Computed values

Br4CaMg (R-3m) by r²SCAN+rVV10 => magnetic moment 0.0 μ_B/atom
Ba4OSb2 (I4mm) by r²SCAN (remark: without LO-TO splitting) => highest phonon wavenumber at q = 0 (without LO–TO splitting) 219 1/cm
Br2GeH3N (Cm) by the Bethe-Salpeter equation (on r²SCAN's bands) => E_b^BSE (lowest singlet exciton) 0.812 eV, energy separation from S_1 to the first bright excitonic state 0.000 meV, total oscillator strength of the lowest bright exciton 2.85 per nm³, E(S_1) − E(T_1) 709.5 meV
Li4Sb2Sr (P6_3/mmc), temperature: 600, bands: hse06, doping: 20 by r²SCAN's bands fitted to HSE06's (with spin-orbit coupling) => E_g used (HSE06+SOC, < 0 for band overlap) 0.90 eV
BaNa2P2Rb2 (P2_1/m) by r²SCAN+rVV10 with independent particles and HSE06's gap => IPA optical dielectric constant 6.76, polarization anisotropy of the absorption onset 0.09 eV, absorption coefficient at 589 nm 25.45 per μm
K4Po3 (P63/mmc) by r²SCAN+rVV10 => ε(0) 8
PbS (C2/m) by r²SCAN => max(⟨m_e*⟩, ⟨m_h*⟩) 0.37 m₀
BaAg2 (P6/mmm) by r²SCAN => 300 K resistivity of 8-nm-wide square nanowires calculated with the r²SCAN functional 29.2 uOhm cm
MoN2Zn (P6_3mc) by r²SCAN => formation energy -0.4 eV/atom
AlRu4Si3 (R3) by r²SCAN, from the Fermi surface => average plasma frequency 2.52 eV
AlBCs2H8O8 (P-4) by r²SCAN => formation energy -1.7 eV/atom
Ag3CuDyMg5 (R3m) by PBEsol, quasi-harmonic to first order => mean linear thermal expansivity at 300 K calculated with the PBEsol functional 21.9 ppm/K, Grüneisen γ (PBEsol, 300 K) 1.90, PBEsol thermal pressure coefficient at 300 K 3.98 MPa/K
double perovskite MgO6Pb2Te (Fm-3m) by r²SCAN => electron effective mass m* 0.50 m₀
CdGe2Sm2 (P4/mbm) by r²SCAN => formation energy -0.8 eV/atom
NaPb3S4 (Pm-3m) by r²SCAN => formation energy -0.7 eV/atom
InMg3S4 (P4/mmm) by r²SCAN+rVV10 => second-highest principal plasma energy divided by the highest 1